DFT results

r2SCAN+rVV10 gives the reaction OH* + AcOH → OAc* + H2O (surface group's replacement) on OH-terminated amorphous InGaZnO4 (6.9 OH nm⁻²) (simulation box cross-sectional area: 1.16 nm2) (remark: one patch of a glass that a learned potential made; charges from the smooth valence density) a Bader charge of the reacting Ga atom at the transition state of 1.90 e and a Bader charge of the reacting H atom at the transition state of 0.67 e.

r2SCAN+rVV10 predicts that the ligand transfer F* + Hacac → acac* + HF, which hands acac to a top Ga atom (originally bonded to 3 N and 3 F) on GaN(0001) at θ(F) = 0.75 ML with respect to top-layer Ga (periodic surface cell, 1.40 nm² in area) (remark: other bonds change too; the polar slab has an unscreened field) has a Bader charge of the reacting Ga atom at the transition state of 1.76 e, a Bader charge of the reacting F atom at the transition state of -0.75 e and a Bader charge of the reacting H atom at the transition state of 0.76 e.

r2SCAN+rVV10 gives the reaction C(CH3)3* → H* + CH2C(CH3)2(g) (β-hydride elimination; the group's β H atom goes to the Ga atom that bore the alkyl) at two bonded surface atoms (Ga-C(CH3)3 and bare As) on otherwise clean GaAs(110) (1.35 nm² cell) (remark: the saddle covers only a later part of the step; the surface rearranged as it relaxed) a Bader charge of the reacting Ga atom at the transition state of 0.77 e and a Bader charge of the reacting H atom at the transition state of -0.24 e.